Simulation summary

With r2SCAN, we obtain for NbMoCN [P3m1] (P3m1 order with 62% unlike pairs) (remark: doubtful: it includes the strain energy of another functional's geometry) an energy relative to the P3m1 ordering with 25% unlike pairs of 15.23 meV per atom.
With rev-vdW-DF2, we obtain for trigonal TiSiC2 [P3m1, #156] (P3m1 ordering, 38% unlike pairs) (remark: doubtful: it includes the strain energy of another functional's geometry) an energy relative to the P3m1 ordering with 25% unlike pairs of 27.25 meV per atom.
With r2SCAN, we obtain for hexagonal MgCuO2 [P-6m2, #187] (P3m1 ordering, 50% unlike pairs) (remark: doubtful: it includes the strain energy of another functional's geometry) an energy relative to the P3m1 ordering with 25% unlike pairs of -82.00 meV per atom.
With r2SCAN, we obtain for Ga5Al3As8 [P3m1] (P3m1 order with 12% unlike pairs) (remark: doubtful: it includes the strain energy of another functional's geometry) an energy relative to the P3m1 ordering with 25% unlike pairs of -0.588 meV per atom.
With PBE, we obtain for CdZnS2 [P63mc] (P3m1 order with 50% unlike pairs) an energy relative to the P3m1 ordering with 25% unlike pairs of -0.128 meV per atom.
With PET-MAD-S 1.6 (machine-learned potential), we obtain for Hf2Se3Te [P-3m1] (P-3m1 order with 25% unlike pairs) (remark: doubtful: it includes the strain energy of another functional's geometry) an energy relative to the P3m1 ordering with 25% unlike pairs of -0.593 meV per atom.
With r2SCAN, we obtain for trigonal HfSSe [P-3m1, #164] (P-3m1 ordering, 12% unlike pairs) (remark: doubtful: it includes the strain energy of another functional's geometry) an energy relative to the P3m1 ordering with 25% unlike pairs of -0.057 meV per atom.
With LDA, we obtain for trigonal PtSSe [P-3m1, #164] (P-3m1 ordering, 25% unlike pairs) (remark: doubtful: it includes the strain energy of another functional's geometry) an energy relative to the P3m1 ordering with 25% unlike pairs of 4.998 meV per atom.
With r2SCAN+rVV10, we obtain for SnSiC2 [P3m1] (P3m1 order with 12% unlike pairs) (remark: doubtful: it includes the strain energy of another functional's geometry) an energy relative to the P3m1 ordering with 25% unlike pairs of 7.104 meV per atom.
Calculations on hexagonal ordered ZnS0.5Te0.5 [P63mc, #186] (P3m1 ordering, 50% unlike pairs) with LDA yield an energy relative to the P3m1 ordering with 25% unlike pairs of 4.371 meV per atom.
Calculations on trigonal ordered In0.5Al0.5N [P3m1, #156] (P3m1 ordering, 12% unlike pairs) with r2SCAN (remark: doubtful: it includes the strain energy of another functional's geometry) yield an energy relative to the P3m1 ordering with 25% unlike pairs of 0.405 meV per atom.
Calculations on trigonal ordered Ga0.375Al0.625As [P3m1, #156] (P3m1 ordering, 38% unlike pairs) with r2SCAN yield an energy relative to the P3m1 ordering with 25% unlike pairs of 0.648 meV per atom.
Calculations on trigonal ordered GaSb0.5As0.5 [P3m1, #156] (P3m1 ordering, 38% unlike pairs) with PET-OMat-S+D3(BJ) (machine-learned potential) yield an energy relative to the P3m1 ordering with 25% unlike pairs of 0.602 meV per atom.
With PBE, we obtain for trigonal ordered Ga0.5Al0.5N [P3m1, #156] (P3m1 ordering, 12% unlike pairs) (remark: doubtful: it includes the strain energy of another functional's geometry) an energy relative to the P3m1 ordering with 25% unlike pairs of -0.901 meV per atom.
With PBEsol, we obtain for hexagonal MoSiC2 [P63mc, #186] (P3m1 ordering, 50% unlike pairs) (remark: doubtful: it includes the strain energy of another functional's geometry) an energy relative to the P3m1 ordering with 25% unlike pairs of 124.0 meV per atom.
With PBE+D3, we obtain for trigonal In4Te2SeS [P3m1, #156] (P3m1 ordering, 12% unlike pairs) (remark: doubtful: it includes the strain energy of another functional's geometry) an energy relative to the P3m1 ordering with 25% unlike pairs of -0.140 meV per atom.